DFT results

Formula  Case  Method  Remark  Result
surface reaction BOH_ads → OH_ads + B_ads on single-crystal Ru(0001)  -  harmonic transition-state theory on r2SCAN+rVV10//rev-vdW-DF2  the same calculation in rev-vdW-DF2 missed its lab check on barriers  log10 k_f(200 °C) in s⁻¹ -7.6; log10 k_f(300 °C) in s⁻¹ -4.3; log10 k_f(400 °C) in s⁻¹ -1.9; log10 of the reverse reaction rate per site in s⁻¹ at unit coverages and 300 °C 4.5
the reaction COH* → OH* + C* on Ir(111)  -  harmonic transition-state theory on optB88-vdW//rev-vdW-DF2  the same calculation in rev-vdW-DF2 missed its lab check on barriers  log10 k_f(200 °C) in s⁻¹ -5.2; log10 k_f(300 °C) in s⁻¹ -2.1; log10 k_f(400 °C) in s⁻¹ 0.1; log10 of the reverse reaction rate per site in s⁻¹ at unit coverages and 300 °C 5.4
MoO2I2* dissociation to MoO2I* + I* on B/Mo(110) with 23.2 B atoms/nm²  simulation cell of 1.12 nm² in the surface plane  harmonic transition-state theory on rev-vdW-DF2  this method missed its lab check on clean surfaces' barriers; the path may rise further; only an estimate, as no saddle converged; may be too fast, as any rise to the separated fragments isn't counted  log10 k_f(200 °C) in s⁻¹ 10.8; log10 k_f(300 °C) in s⁻¹ 11.1; log10 k_f(400 °C) in s⁻¹ 11.2; log10 of the fraction of gas-phase collisions with the surface that lead to reaction at 300 °C 0.0
the reaction SiCl* → Cl* + Si* on Rh(211)  -  harmonic transition-state theory on rev-vdW-DF2  this method missed its lab check on barriers  log10 k_f(200 °C) in s⁻¹ 7.4; log10 k_f(300 °C) in s⁻¹ 8.3; log10 k_f(400 °C) in s⁻¹ 8.9; log10 of the reverse reaction rate per site in s⁻¹ at unit coverages and 300 °C 4.8